Computed values

According to DFT-r2SCAN, SrCa3Pd [Amm2] has an average net Bader charge per Sr atom of 0.95 e, an average net Bader charge per Ca atom of 0.60 e and an average net Bader charge per Pd atom of -2.70 e.
At the r2SCAN+U+rVV10 level, monoclinic NiCl2·4H2O [P21/c, #14] shows an average net Bader charge per Ni atom of 1.36 e, an average net Bader charge per O atom of -1.24 e, an average net Bader charge per H atom of 0.63 e and an average net Bader charge per Cl atom of -0.71 e.
At the r2SCAN+rVV10 level, Ca2As [Fm-3m] shows an average net Bader charge per Ca atom of 1.29 e and an average net Bader charge per As atom of -2.58 e.
According to DFT-r2SCAN, tetragonal Mg2Pd2CuZn5 [P4/mbm, #127] has an average net Bader charge per Mg atom of 1.58 e, an average net Bader charge per Pd atom of -1.31 e, an average net Bader charge per Cu atom of -0.16 e and an average net Bader charge per Zn atom of -0.08 e.
At the r2SCAN+rVV10 level, orthorhombic RbLuZnSe3 [Cmcm, #63] shows an average net Bader charge per Rb atom of 0.82 e, an average net Bader charge per Lu atom of 1.92 e, an average net Bader charge per Zn atom of 0.72 e and an average net Bader charge per Se atom of -1.16 e.
According to DFT-r2SCAN, tetragonal Y2MgSnN [P4/mmm, #123] has an average net Bader charge per Y atom of 1.60 e, an average net Bader charge per Mg atom of 1.56 e, an average net Bader charge per Sn atom of -2.52 e and an average net Bader charge per N atom of -2.24 e.
According to r2SCAN+rVV10, rhombohedral ordered Rb0.25K0.75ZnBr3 [R32, #155] has an average net Bader charge per Rb atom of 0.88 e, an average net Bader charge per K atom of 0.85 e, an average net Bader charge per Zn atom of 1.01 e and an average net Bader charge per Br atom of -0.62 e.
According to DFT-r2SCAN, orthorhombic AgInGa6 [Pmm2, #25] has an average net Bader charge per Ag atom of -0.18 e, an average net Bader charge per In atom of 0.20 e and an average net Bader charge per Ga atom of 0.00 e.